Calculated properties

1. triclinic Pt14BiSi20 (P1, triclinic), widely separated impurity pair: DFT-HSE06 (remark: doubtful: it includes the strain energy of another functional's geometry) pair interaction energy E_int (negative values indicate attraction) -0.119 eV
2. monoclinic Ca2Au4SO7 (C2, monoclinic), widely separated impurity pair: vdW-DF3-opt1 (remark: doubtful: it includes the strain energy of another functional's geometry) pair interaction energy E_int (negative values indicate attraction) 0.110 eV
3. triclinic Bi2Si3O8Br (P1, triclinic), widely separated impurity pair: DFT-HSE06 (remark: doubtful: it includes the strain energy of another functional's geometry) pair interaction energy E_int (negative values indicate attraction) -5.445 eV
4. triclinic Cu10In5B5Se18Br2 (P1, triclinic), intermediate pair: r2SCAN+rVV10 pair interaction energy E_int (negative values indicate attraction) -0.744 eV